Calculated properties

r2SCAN gives F2HKZn (No. 123) a net magnetic moment μ of 0.00 μ_B/atom.